Within optB86b-vdW, a bilayer of GaSe-type GaInS2 (S-Ga-In-S from the bottom) on SnSe2 in AbC AbbA stacking (sites lettered from the bottom, anions in capitals, strained to a common lattice) (remark: not checked against measurements; sensitive to the choice of valence shells) is found to have an interlayer gap Δz between the interfacial atomic planes of 3.026 Å. Within ωB97M-V//ωB97X-D3(BJ), the gas-phase ion-pair formation e⁻ + Pt(CO)3(CNMe) → Pt(CO)3⁺ + CNMe⁻ (as loosely held pieces) + e⁻ (CNMe: methyl isocyanide) (remark: not checked against measurements; far from the other functionals) is found to have a thermochemical onset at 0 K of 9.41 eV. Within r2SCAN meta-GGA, Al-site Y neighboring interstitial H in 2H-aluminum nitride (charge -1) is found to have a QTAIM charge of a single N atom 3.4 Å away from the defect centre of -2.40 e, a QTAIM charge of a single Al atom 3.5 Å away from the defect centre of 2.40 e and a QTAIM charge of a single N atom 4.1 Å away from the defect centre of -2.39 e. Within r2SCAN molecular dynamics, the recoil ejection of O from the surface of bare bixbyite Y2O3(111) (kick 25° from the outward normal at a random open azimuth to the O atom, which has 3 O-Y bonds to the surface and is outermost, 1.94 nm² cell at 0 K, one trajectory after a recoil of 12.43 eV) is found to have a backward pull on the O atom 52.48 fs into the trajectory of 0.60 eV/Å and a backward pull on the O atom 64.73 fs into the trajectory of 0.42 eV/Å. an interstitial Mn atom in fluorinated silicate glass (SiOF) containing 7% F (Fermi level at mid-gap) was studied in PBEsol on r2SCAN geometries (remark: not checked against measurements; the glass is a bond-switching model; no lower charge was tried), where its q of the most stable charge state equals 0.00 e. Within r2SCAN meta-GGA, interstitial H at the coherent interface of C54 TiSi2(001) with O-terminated α-quartz SiO2(0001) (one solute atom per 0.59 nm², matched at 1:1 surface cells, rotated by 0.1°, SiO2 strained by -2.9% and -3.4%, with a the shortest axis and c the longest) (remark: this method missed its lab check; an idealized interface, with no sites tried inside the SiO2; the fracture surfaces are metastable; the host has moments that may be an artifact; the conductor would break within itself first; the bare oxygen-rich face may have a lower form) is found to have a ΔW_sep per solute atom (Rice-Wang), solute on the TiSi2 fracture surface, negative for embrittlement of -1.02 eV and a change in interfacial work of separation ΔW_sep per area, solute on the TiSi2 side after fracture of -0.28 J m⁻². Interstitial N in α-alumina (R-3c, rhombohedral) (net spin 2 μB at charge +1 and 1 μB at charge 0) was studied in r2SCAN meta-GGA (remark: the same atoms are lower as another defect; such values missed their lab check), where its emission bandwidth at 0 K for electron capture by a center of charge +1 equals 0.56 eV. Within r2SCAN meta-GGA, germanium nitride (Ge3N4) (P63/m, hexagonal) (β-Si3N4-type structure, in tension along [10-10], other stresses relaxed) (remark: not checked against measurements; the crystal gives way abruptly) is found to have a critical engineering strain ε_c at peak tensile stress of 22.5 %. A C atom (in C9H17N2O3Zr; bonded to H, O and 2 C; one of 2 alike) of the adsorbed product of the step O-Zr(C5H5)(NMe2)2* + O3 → O-Zr(NMe2)2(C5H5O3)* (earlier: ZrCp(NMe2)3 binds at O-H and loses NMe2 as HNMe2) on α-cristobalite SiO2(101) with 4.9 single silanols per nm² (coverage 0.61 per nm²) was studied in HSE06 ΔSCF on r2SCAN+rVV10 geometries (remark: its lab check passed, but had no case like this; the product may have lower forms), where its C 1s binding energy (referenced to the vacuum level of the adsorbate-free surface, calibrated to one measured line) equals 292.60 eV. The band of the N-C stretch of CH2 bonded to C and N (2 modes per cell) at the reacting site after the step Hf(NEtMe)4 → Hf(NEtMe)3* + NEtMe* on unpassivated Ge(100) reconstructed into asymmetric dimers with p(2×2) periodicity (1.3 nm² cell) was studied in r2SCAN+rVV10 (remark: the product may have lower forms), where its mean bond distance of the stretching bonds equals 1.490 Å, its bond-projected interatomic force constant in Cartesian coordinates equals 14.5 eV/Å² and its weight of the assigned motion in the band equals 48 %. a short-circuited Pt(111)/Hf0.5Zr0.5O2(111)/Pt(111) capacitor with the film in the ferroelectric Pca2_1 phase (6 cation planes thick, ordered alloy, fcc Pt strained to fit the film, abrupt single-domain model, polarization counted from cubic fluorite, polarized from bottom to top, with one O vacancy just above cation plane 1 from the bottom (by its place in the cubic fluorite), on a site that is threefold in the bulk, one per 45 Å², neutral cell) was studied in LDA on r2SCAN+rVV10 geometries (remark: not checked against measurements; an electrode reconstructed; the vacancy moved to another sort of site, and these values are for that one; includes a slide or shear of the stack), where its VFE (uncorrected, relative to O2 at 0 K) equals 2.69 eV. Within HSE06 hybrid DFT, Ag on Mg's site in MgZn7Se8 (F-43m) (an ordered alloy) (remark: a lower state may be missing) is found to have an emission bandwidth at 300 K for electron capture by a center of charge 0 of 0.23 eV.